- orthorhombic titanium disilicide (TiSi$_2$) (space group Cmcm), vacancy-mediated migration of Ir, on the Ti site, paired with a V_Ti, axes a < c < b: optB86b-vdW on r²SCAN geometries (remark: not checked against measurements) solute–vacancy binding energy (positive = attractive) 0.16 eV